Simulation summary

According to PBEsol, MoCrIr6 (P4/mmm) (-4.5% uniaxial strain along [100], other dimensions held) has an average nearest-neighbor distance of 2.570 Å, a minimum first-shell distance around Mo of 2.579 Å and a largest Mo–ligand distance in the first coordination shell of 2.700 Å.